Simulation summary

[mBEEF] Ti4Nb3 (R-3m): N(E) within ~0.2 eV of E_F = 1.494 states/eV per atom
[r2SCAN meta-GGA] Ag2BaGeCl6 (R3): ΔH_f = -1.3 eV per atom